crystal	space group	case	theory	remark	result
CrH3	Pm-3m	-	r²SCAN	-	density 4.282 g/cm³; mean distance to the nearest neighbour 1.961 Å; lattice constant a 2.774 Å; mean distance from the Cr site to its 12 nearest neighbours 1.961 Å
Ge2Sn3ZnO6	P4mm, #99	at p = 2 GPa	r2SCAN+rVV10	-	mean electron mass 0.35 electron masses
PbBiSe2F	P4/nmm, #129	-	HSE06	-	energy of formation -1.02 eV per atom
In3Ga3PAs5	R3	-1% uniaxial strain along [0001]	PBEsol	-	volume 24.8 Å³ per atom
B19 TiPt	-	+2% (100) biaxial strain, out-of-plane dimension fixed	PBEsol	-	theoretical band gap 0.00 eV
Co3PtSe4S4	C2/m, #12	-	LDA	-	density of states within about 0.4 eV of the Fermi level 0.653 states/eV per atom
Co9ZnGa2	P4/mmm, #123	at p = 4 GPa	PBEsol	-	net moment 1.03 μB per atom
TiSn2SSe5	P3m1, #156	-	rev-vdW-DF2	doubtful: the gap is so narrow that the bands may be crossed or inverted	theoretical smallest direct gap 0.333 eV